First-principles data

r²SCAN+rVV10 run on CsIn4As3S2 (P-4m2) finished: volume = 28.8 Å3/atom